Computed values

Crystal & Space group & System & Theory & Result \\
\hline
rhombohedral Cd2 Ge1 O12 Sn3 Zn2 & R3 & - & GGA-PBE & volume 12.5 Å³/atom \\
(11$\bar{2}$0) trigonal Cu1 S2 Sc1 surface & P3m1 & 7.4-Å-thick slab & GGA-PBEsol & surface energy 0.70 J/m2 \\
(11$\bar{2}$0) TlInS$_2$-II surface & - & 5.8-Å-thick slab & HSE06@PBE & electron affinity 3.71 eV \\
monoclinic Ga1 In3 Se2 Te2 & Cm & sheet, 2-layer & r2SCAN+D4 & calculated smallest direct gap 1.106 eV \\
AgCuAl2 & Pmmm & neutral Ag vacancy, 32-atom cell & GGA-PBEsol & mean outward shift of the defect site's first shell of neighbours -0.059 Å; largest shift of a host atom 0.145 Å \\
2H-MoS$_2$ & - & S-site P, dopant: P, 25% & PBE+D3(BJ) & lattice constant a 3.142 Å; lattice constant c 11.85 Å; mean distance from the doped site to its 3 nearest neighbours 2.433 Å; change in volume per atom -2.202 % \\
Ga5As4Sb & Imm2 & - & GGA-PBEsol & volume 24.1 Å³/atom \\
orthorhombic C1 N1 Ti2 & Pmmn & neutral Ti vacancy (next to 2 C and 4 N), 32-site supercell & GGA-PBEsol & mean outward shift of the defect site's first shell of neighbours 0.071 Å; largest shift of a host atom 0.085 Å \\
(010) monoclinic Hf1 O4 Zr1 surface & P2$_1$/m & 3.6-Å-thick slab & DFT-LDA & ionization energy 6.58 eV \\
tetragonal Al4 As2 P1 Sb1 & P$\bar{4}$2m & P-site Te, 1/4 substitution & PET-OMAD-S (machine-learned potential) & substitution energy 0.29 eV \\
trigonal Cd3 Hg3 S2 Se4 & P3m1 & - & r²SCAN & lattice constant a 4.302 Å; lattice constant c 21.06 Å \\
trigonal Mn2 Na14 O9 & P$\bar{3}$ & - & GGA-PBEsol & largest spin moment on one atom 4.080 μB \\